Computed values

Calculations on CaPd9Ti2 (space group P4/mmm) with r²SCAN yield an ω_p of 3.08 eV, an rms band velocity at the Fermi level of 3.38 ×10⁵ m/s, a ρλ of 21.0 ×10⁻¹⁶ Ω m², a lowest Drude plasma frequency of 2.83 eV, a largest principal value of ω_p of 3.20 eV and a product of resistivity and electron mean free path along the most favourable axis of 19.6 ×10⁻¹⁶ Ω m².
With r²SCAN, we obtain for GeHfRhRu (space group I-4m2) an ω_p of 4.76 eV, an rms band velocity at the Fermi level of 7.29 ×10⁵ m/s, a ρλ of 16.0 ×10⁻¹⁶ Ω m², a lowest Drude plasma frequency of 1.91 eV, a largest principal value of ω_p of 7.78 eV and a product of resistivity and electron mean free path along the most favourable axis of 5.94 ×10⁻¹⁶ Ω m².
Calculations on BaIn2Pd5 (space group Immm) with r²SCAN yield an ω_p of 4.00 eV, an rms band velocity at the Fermi level of 6.24 ×10⁵ m/s, a ρλ of 20.7 ×10⁻¹⁶ Ω m², a lowest Drude plasma frequency of 3.38 eV, a largest principal value of ω_p of 4.65 eV and a product of resistivity and electron mean free path along the most favourable axis of 16.1 ×10⁻¹⁶ Ω m².
Calculations on Bi2Ir2O7 (space group Fd-3m) with r²SCAN yield an ω_p of 2.74 eV, an rms band velocity at the Fermi level of 3.23 ×10⁵ m/s and a ρλ of 22.4 ×10⁻¹⁶ Ω m².
Calculations on GeIn3Sr4 (space group Pmm2) with r²SCAN yield an ω_p of 1.39 eV, an rms band velocity at the Fermi level of 3.03 ×10⁵ m/s, a ρλ of 89.2 ×10⁻¹⁶ Ω m², a lowest Drude plasma frequency of 0.48 eV, a largest principal value of ω_p of 1.93 eV and a product of resistivity and electron mean free path along the most favourable axis of 50.1 ×10⁻¹⁶ Ω m².
Calculations on SrIr (space group R-3m) with r2SCAN+rVV10 yield an ω_p of 3.17 eV, an rms band velocity at the Fermi level of 4.16 ×10⁵ m/s, a ρλ of 22.0 ×10⁻¹⁶ Ω m², a lowest Drude plasma frequency of 0.93 eV, a largest principal value of ω_p of 3.83 eV and a product of resistivity and electron mean free path along the most favourable axis of 15.2 ×10⁻¹⁶ Ω m².
Calculations on Ni2PtRhW (space group P2_1/m) with r²SCAN yield an ω_p of 2.46 eV, an rms band velocity at the Fermi level of 2.09 ×10⁵ m/s, a ρλ of 18.6 ×10⁻¹⁶ Ω m², a lowest Drude plasma frequency of 1.87 eV, a largest principal value of ω_p of 2.93 eV and a product of resistivity and electron mean free path along the most favourable axis of 13.8 ×10⁻¹⁶ Ω m².
Calculations on Y3Zn11 (space group Immm) with r²SCAN yield an ω_p of 4.16 eV, an rms band velocity at the Fermi level of 5.29 ×10⁵ m/s, a ρλ of 16.3 ×10⁻¹⁶ Ω m², a lowest Drude plasma frequency of 3.48 eV, a largest principal value of ω_p of 5.12 eV and a product of resistivity and electron mean free path along the most favourable axis of 11.7 ×10⁻¹⁶ Ω m².
Calculations on Ta2Nb4Si5 (space group Ibam) with r²SCAN yield an ω_p of 2.53 eV, an rms band velocity at the Fermi level of 3.00 ×10⁵ m/s, a ρλ of 24.9 ×10⁻¹⁶ Ω m², a lowest Drude plasma frequency of 1.95 eV, a largest principal value of ω_p of 3.02 eV and a product of resistivity and electron mean free path along the most favourable axis of 19.1 ×10⁻¹⁶ Ω m².
Calculations on Ca2MnPt3 (space group R-3m) with r²SCAN yield an ω_p of 3.31 eV, an rms band velocity at the Fermi level of 4.33 ×10⁵ m/s, a ρλ of 21.2 ×10⁻¹⁶ Ω m², a lowest Drude plasma frequency of 2.49 eV, a largest principal value of ω_p of 3.65 eV and a product of resistivity and electron mean free path along the most favourable axis of 17.8 ×10⁻¹⁶ Ω m².
Calculations on AgCs3F9Na2 (space group P-3m1) with r²SCAN yield an ω_p of 0.46 eV, an rms band velocity at the Fermi level of 0.46 ×10⁵ m/s, a ρλ of 121 ×10⁻¹⁶ Ω m², a lowest Drude plasma frequency of 0.20 eV, a largest principal value of ω_p of 0.54 eV and a product of resistivity and electron mean free path along the most favourable axis of 90.2 ×10⁻¹⁶ Ω m².
With r²SCAN, we obtain for Cr2Se4Zr (space group C2/m) an ω_p of 2.47 eV, an rms band velocity at the Fermi level of 3.85 ×10⁵ m/s, a ρλ of 33.2 ×10⁻¹⁶ Ω m², a lowest Drude plasma frequency of 1.18 eV, a largest principal value of ω_p of 3.25 eV and a product of resistivity and electron mean free path along the most favourable axis of 20.1 ×10⁻¹⁶ Ω m².